Computed values

formula; space group; case; method; remark; surface energy per unit area [J/m²]
monoclinic Na2TlGdCl6 (110) surface; P21, monoclinic; -; DFT (r2SCAN); -; 0.2
tetragonal Nb6OsPd (211) surface; I4/mmm, tetragonal; -; DFT (r2SCAN); -; 2.6
rhombohedral Dy2Fe14Al3 (11-23) surface; R3m, rhombohedral; -; DFT (r2SCAN); -; 1.9
orthorhombic Sc6SiS4 (130) surface; Cmcm, orthorhombic; -; r²SCAN+rVV10; -; 1.0
rhombohedral Cs4CaI6 (11-20) surface; R-3c, rhombohedral; -; r²SCAN+rVV10; -; 0.2
tetragonal La3BiCu2O8 (101) surface; P4mm, tetragonal; -; DFT (r2SCAN); -; 0.9
LaTaN3; P21/c; (110) surface; DFT (r2SCAN); -; 1.4
CsLaMgTe3; Cmcm; (130) surface; r²SCAN+rVV10; -; 0.4
V2Te2O9; Fdd2; (111) surface; r²SCAN+rVV10; -; 0.7
hexagonal LiZnSb; P63mc; (0001) surface; DFT (r2SCAN); -; 0.4
hexagonal Zr5CuPb3 (11-22) surface; P63/mcm, hexagonal; -; r²SCAN+rVV10; -; 1.7
rhombohedral MoSe7F48 (0001) surface; R-3, rhombohedral; -; r²SCAN+rVV10; -; 0.1
orthorhombic Rh5Ga6 (123) surface; Immm, orthorhombic; -; DFT (r2SCAN); -; 1.4
chalcopyrite CuAlSe2; I-42d; (110) surface; r²SCAN+rVV10; -; 0.6
tetragonal ScPd6Sn (201) surface; P4/mmm, tetragonal; -; DFT (r2SCAN); -; 1.4
triclinic Mo11RuSi24 (011) surface; P1, triclinic; -; DFT (r2SCAN); -; 1.8
trigonal In5As3Se3 (11-20) surface; P31m, trigonal; -; DFT (r2SCAN); may be polar; 0.5
Ta2CrB2; P4/mbm; (301) surface, no spin; r²SCAN+rVV10; -; 4.2
orthorhombic Nb12InSn3 (011) surface; Pmmm, orthorhombic; -; DFT (r2SCAN); -; 2.0
tetragonal Hf4NiIr (332) surface; I422, tetragonal; -; DFT (r2SCAN); -; 2.0
Sc2Tc; I4/mmm; (001) surface; DFT-PBEsol; -; 0.8
La2ZnNiO6; R-3; (11-20) surface, no spin; DFT (r2SCAN); -; 1.3
SrY2Te4; P2/m; (111) surface; r²SCAN+rVV10; -; 0.4
Zr4TaAl3; I4/mcm; (100) surface; DFT-PBEsol; -; 2.1